[HSE06 on r²SCAN geometries] amorphous InGaZnO4 cooled from the melt at 3 K/ps, O atom (bonded to 1 In and 3 Zn at 1.93 to 2.17 Å), pristine structure from quench run 8 (remark: such values missed their lab check; a learned potential made the glass): C_Q(¹⁷O) = -1.85 MHz